Computed values

| Crystal | Space group | System | Functional | Remark | Result |
|---|---|---|---|---|---|
| monoclinic AuSiAs | C2 | 300 K | r2SCAN | - | median speed (heat carriers along the worst direction) 1.4 km/s; median lifetime (heat carriers along the worst direction) 150 ps |
| monoclinic BiZnCa2As | P2_1/m | 300 K | r2SCAN+rVV10 | - | cubic forces at classical thermal displacements percent of harmonic 22; four phonon percent of heat carrying phonons scattering 10; tunnelling percent of conductivity 7 |
| orthorhombic Al2Se2S | Imm2 | 600 K | r2SCAN+rVV10 | - | cubic forces at classical thermal displacements percent of harmonic 24; four phonon percent of heat carrying phonons scattering 19; tunnelling percent of conductivity 2 |
| hexagonal perovskite Ta4Ba5O15 | - | Ba 3d5/2 level | HSE06 | - | binding energy from the valence band top 772.87 eV |
| orthorhombic LaGaO3 | Pnma | Ga 2p3/2 core level | HSE06 | - | binding energy from the valence band top 1111.59 eV |
| tetragonal BiMgCa2N | P4/mmm | 600 K | r2SCAN | metallic, and in good metals electrons carry most of the heat; the lattice part leaves out scattering by electrons, so may be too high | lattice thermal conductivity (a) 2.3 W/(m K); lattice thermal conductivity (b) 2.3 W/(m K); lattice thermal conductivity (c) 2.7 W/(m K) |
| triclinic ordered Sr0.5Ca0.5AlSiN3 | P1 | 300 K | r2SCAN | - | median free path (heat carriers) 160 nm; median speed (heat carriers) 4.6 km/s; median lifetime (heat carriers) 23 ps |
| ZnTa2O6 | Imm2 | - | r2SCAN | signs depend on the cell's orientation | piezoelectric stress coefficient (e15) 4.91 C/m²; piezoelectric stress coefficient (e24) 0.27 C/m²; piezoelectric stress coefficient (e31) -0.28 C/m²; piezoelectric stress coefficient (e32) -0.43 C/m²; piezoelectric stress coefficient (e33) -0.06 C/m² |